First-principles data

Calculations on I2O5 [P21/c] with r²SCAN+rVV10 yield a specific heat at constant volume at 298 K of 0.407 kJ/(kg K).
With DFT-r2SCAN, we obtain for CaFeOSe [Cmc21] a specific heat at constant volume at 298 K of 0.461 kJ/(kg K).
Calculations on NaLuSiO4 [Pnma] with DFT-r2SCAN yield a specific heat at constant volume at 298 K of 0.433 kJ/(kg K).
Calculations on ordered ZnTe0.5S0.5 [#115] with DFT-r2SCAN yield a specific heat at constant volume at 298 K of 0.323 kJ/(kg K).
With DFT-r2SCAN, we obtain for TlIO3 [R3m] a specific heat at constant volume at 298 K of 0.273 kJ/(kg K).
Calculations on Sr2VO3(PO4) [Cm] with DFT-r2SCAN yield a specific heat at constant volume at 298 K of 0.534 kJ/(kg K).
With DFT-r2SCAN, we obtain for kesterite Ag2ZnGeS4 [I-4] a specific heat at constant volume at 298 K of 0.378 kJ/(kg K).
With DFT-r2SCAN, we obtain for perovskite PrRhO3 a specific heat at constant volume at 298 K of 0.339 kJ/(kg K).
Calculations on zabuyelite (Li2CO3) with DFT-r2SCAN yield a specific heat at constant volume at 298 K of 1.24 kJ/(kg K).
Calculations on Y3ONS2 [#12] with DFT-r2SCAN yield a specific heat at constant volume at 298 K of 0.412 kJ/(kg K).
With DFT-r2SCAN, we obtain for Na2SrP4O12 [#125] a specific heat at constant volume at 298 K of 0.694 kJ/(kg K).
Calculations on Dy3GaS6 [Cmc21] with DFT-r2SCAN yield a specific heat at constant volume at 298 K of 0.304 kJ/(kg K).